First-principles data

interstitial H near the SiO2/4H-SiC interfaces on both polar faces (model 3), interface 2, 4H-SiC(000-1) (C face) against a-SiO2, site 2.0 Å into the SiO2, nearest neighbours 1 C for charge +1 and 1 C for charge -1 / DFT (r2SCAN) (remark: one site in one model; a metastable level in HSE06; includes a wider rearrangement of the stack; its rebonding leaves an atom further out short of a bond; the H stays a proton, with its electrons on the stack's own atoms; its depth differs with its charge; the same calculation in HSE06 missed its lab check) / transition level above valence band of 4H-SiC (+1/0): 1.00 eV / transition level above valence band of 4H-SiC (0/-1): 0.04 eV
Si-site vacancy in the interface region of Al2O3 on a 4H-SiC(0001) substrate, distance 3.3 Å into the 4H-SiC layer from interface 1, 4H-SiC Si-face (0001) / Al2O3, site with 4 bonds to C / HISS (remark: one site in one model; a metastable level in HSE06; the defect moves or rebonds away from this site; the same calculation in HSE06 missed its lab check) / transition level above valence band of 4H-SiC (+1/0): 2.45 eV / transition level above valence band of 4H-SiC (0/-1): 2.03 eV